DFT results

Within a mean-field microkinetic model on RPBE//rev-vdW-DF2 (worse than guessing on published processes), thermal ALD of Ru on Ru(0001) from RuO4, then HCOOH (doses: 10 Pa for 2 s then 100 Pa for 10 s, with 5 s purges) (remark: this model missed its lab check; no growth of Ru; that may be false, as this functional puts deposition too far uphill) is found to have a net Ru growth per cycle (100 °C) of 0.00 atoms/nm².